Simulation summary

- ordered GeTe₀.₇₅Se₀.₂₅ [R3m]: optB88-vdW heat of formation -0.17 eV per atom
- CuScSe₂ [I4̄2d]: r2SCAN meta-GGA heat of formation -1.15 eV per atom